1. zinc-blende GaAs (F-43m), Ir on Ga's site, charge +1, spin 1/2, about C3v symmetry, nucleus: As with 1 Ir at 2.40 Å and 3 Ga at 2.48 Å, 2.4 Å from the atom with the most spin: PBEsol on HSE06 geometries (remark: sensitive to the k-mesh; rough, as it's sensitive to the k-mesh) CQ(⁷⁵As) -18.5 MHz